Computed values

tetragonal AlBN₂ (space group P4̄m2, No. 115) | LDA (remark: doubtful: the cell and its end members may not have kept one structure) | BN–AlN mixing energy (F4̄3m endmembers as reference): 338.1 meV atom⁻¹